First-principles data

DFT-PBEsol run on Ba2TiRuO6 (P4/mmm), -1.5% biaxial strain in the (001) plane (remark: doubtful: the run may have ended in a false, metastable or unconverged electronic or spin state) finished: spin polarization near the Fermi level = 9.65 %